GaN, Mn–Al defect pair (Mn_Ga–Al_Ga), charge 0, spin 2, about Cs symmetry, nucleus: Ga with 4 N at 1.94 to 1.97 Å, 3.15 Å from the atom with the most spin, mean of 2 alike by HSE06 (remark: the isotropic part lacks core polarization) => A_iso(⁶⁹Ga) 11.3 MHz, dipolar hyperfine coupling T(⁶⁹Ga) (A∥ = A_iso + 2T) 0.74 MHz